Simulation summary

We ran r²SCAN ΔSCF on r²SCAN+rVV10 geometries on a Si atom (bonded to 3 H and Si) of intact adsorbed Si2H6 on hydroxylated wurtzite ZnO(0001), with 5.6 bridging OH per nm² (coverage 0.92 per nm²) (remark: its lab check passed, but had no case like this; the slab has an unscreened polarization field; the slab's own field lowers the top's lines by roughly 0.2 eV against the substrate's; at best metastable, as a reacted form is lower; a bond of the surface opens) and found that its Si 2p3/2 core-level binding energy (CLBE, from the surface's pre-adsorption vacuum level, aligned to one measured peak) is 103.24 eV. We ran r²SCAN ΔSCF on r²SCAN+rVV10 geometries on a surface Si atom (bonded to F and 3 Si, and to N of the adsorbate; 1.1 Å below the adsorbate-free surface's top heavy atom) beside intact adsorbed Sn(NMe2)4 on 2×1-reconstructed Si(100) slab with both atoms of every dimer singly F-terminated (adsorbate coverage of 0.85 per nm²) (remark: its lab check passed, but had no case like this; at best metastable, as a reacted form is lower) and found that its Si 2p3/2 core-level binding energy (CLBE, from the surface's pre-adsorption vacuum level, aligned to one measured peak) is 106.89 eV, its Si 2p3/2 core-level shift with respect to the substrate line is 1.35 eV, its Si 2p3/2 BE shift from the substrate line (initial-state part only) is 1.07 eV and its relaxation contribution to the Si 2p3/2 chemical shift with respect to the substrate peak is 0.28 eV. When a surface Si atom (bonded to O and 2 N, and to O of the adsorbate; 1.1 Å below the adsorbate-free surface's top heavy atom) beside adsorbed atomic O on β-Si₃N₄(0001) slab terminated by 6.0 OH and 6.0 NH per square nanometer of surface (adsorbate coverage of 0.67 per nm²) is calculated with PBEsol ΔSCF on r²SCAN+rVV10 geometries (remark: its lab check passed, but had no case like this; the surface is metastable, as it has a lower form; a bond of the surface opens), the Si 2p3/2 core-level binding energy (CLBE, from the surface's pre-adsorption vacuum level, aligned to one measured peak) is 107.75 eV and the Si 2p3/2 core-level shift with respect to the substrate line is 0.82 eV. We ran r²SCAN ΔSCF on r²SCAN+rVV10 geometries on a Si atom (bonded to 4 O, and to W of the surface) of intact adsorbed Si(OEt)4 on pristine tungsten (110) substrate (adsorbate coverage of 0.88 per nm²) (remark: its lab check passed, but had no case like this; partly dissociated, with a bond stretched by over 18%; at best metastable, as a reacted form is lower) and found that its BE(Si 2p3/2) relative to the Fermi edge with single-line experimental calibration is 101.67 eV. We ran PBEsol ΔSCF on r²SCAN+rVV10 geometries on a Si atom (bonded to 2 H and 2 Cl, and to O of the surface) of intact adsorbed SiH2Cl2 on hydroxylated (001) face of anatase-phase TiO₂ bearing 4.7 terminal OH groups per square nanometer (adsorbate coverage of 0.78 per nm²) (remark: its lab check passed, but had no case like this; the real surface's full reconstruction is left out; partly dissociated, with a bond stretched by over 18%) and found that its Si 2p3/2 core-level binding energy (CLBE, from the surface's pre-adsorption vacuum level, aligned to one measured peak) is 107.42 eV. We ran PBEsol ΔSCF on r²SCAN+rVV10 geometries on a Si atom (in SiH3; bonded to 3 H, and to Ge of the surface) of reacted trisilylamine (split into SiH3 (on Ge) and H6NSi2 (on Si)) on bare Si0.5Ge0.5(100), with buckled dimers (p(2×2)) (coverage 0.82 per nm²) (remark: its lab check passed, but had no case like this; one random arrangement of the alloy; other products may be lower) and found that its Si 2p3/2 core-level binding energy (CLBE, from the surface's pre-adsorption vacuum level, aligned to one measured peak) is 105.04 eV and its Si 2p3/2 core-level shift with respect to the substrate line is 0.75 eV. We ran r²SCAN ΔSCF on r²SCAN+rVV10 geometries on a surface Si atom (bonded to 2 Si and 4 Ti, and to Si of the adsorbate; 0.2 Å below the adsorbate-free surface's top heavy atom) beside intact adsorbed SiH2(NHtBu)2 on clean C54-TiSi₂(001) (adsorbate coverage of 0.64 per nm²) (remark: its lab check passed, but had no case like this; the thin slab distorts; the surface is metastable, as it has a lower form; at best metastable, as a reacted form is lower) and found that its BE(Si 2p3/2) relative to the Fermi edge with single-line experimental calibration is 98.89 eV, its Si 2p3/2 core-level shift with respect to the substrate line is -0.08 eV, its Si 2p3/2 BE shift from the substrate line (initial-state part only) is -0.01 eV and its relaxation contribution to the Si 2p3/2 chemical shift with respect to the substrate peak is -0.07 eV. We ran RPBE ΔSCF on r²SCAN+rVV10 geometries on a Si atom (bonded to 2 H and 2 I, and to N of the surface) of intact adsorbed SiH2I2 on bare cubic TaN(100), distorted (coverage 0.65 per nm²) (remark: its lab check passed, but had no case like this; the thin slab distorts; the surface is metastable, as it has a lower form; the slab is probably too thin, so it may be 0.4 eV off; at best metastable, as a reacted form is lower) and found that its BE(Si 2p3/2) relative to the Fermi edge with single-line experimental calibration is 101.72 eV. We ran r²SCAN ΔSCF on r²SCAN+rVV10 geometries on a Si atom (bonded to 4 Cl, and to 2 N of the surface) of intact adsorbed SiCl4 on AlN(101̄0) with 1 ML of NH₂ on Al and 1 ML of H on N (1 ML = one per top-layer atom of that element) (adsorbate coverage of 1.08 per nm²) (remark: its lab check passed, but had no case like this) and found that its Si 2p3/2 core-level binding energy (CLBE, from the surface's pre-adsorption vacuum level, aligned to one measured peak) is 106.70 eV. We ran PBEsol ΔSCF on r²SCAN+rVV10 geometries on a Si atom (bonded to N and 3 C) of intact adsorbed SiMe3(NMe2) on clean monoclinic HfO₂(001) surface (adsorbate coverage of 0.95 per nm²) (remark: its lab check passed, but had no case like this; the surface is metastable, as it has a lower form; a bond of the surface opens) and found that its Si 2p3/2 core-level binding energy (CLBE, from the surface's pre-adsorption vacuum level, aligned to one measured peak) is 106.46 eV.